With r2SCAN+rVV10, we obtain for CsRhTe2 (R-3m, no. 166) a density of 6.71 g/cc, an energy relative to the most stable decomposition products of 33 meV per atom and an E_coh of 3.63 eV/atom.

Calculations on Al2BiSe4 (P4/nnc, no. 126) with r2SCAN+rVV10 yield a density of 5.09 g/cc, an energy relative to the most stable decomposition products of -38 meV per atom and an E_coh of 3.83 eV/atom.